Calculations on Ca replacing Ti (Ca<sub>Ti</sub>) in anatase (TiO<sub>2</sub>) with hybrid DFT (HSE06) (remark: this charge state isn't settled) yield a nearest-neighbor Ca-O distance (charge state +1) of 2.13 Å, a magnitude of the Ca displacement from its lattice site for defect charge +1 of 0.15 Å and a magnitude of the Ca displacement from its lattice site for defect charge 0 of 0.18 Å. Calculations on Ca replacing Li (Ca<sub>Li</sub>) in LiNbO3-type LiTaO<sub>3</sub> with DFT (r2SCAN) (remark: this charge state isn't settled) yield a nearest-neighbor Ca-O distance (charge state 0) of 2.17 Å and a magnitude of the Ca displacement from its lattice site for defect charge 0 of 0.23 Å.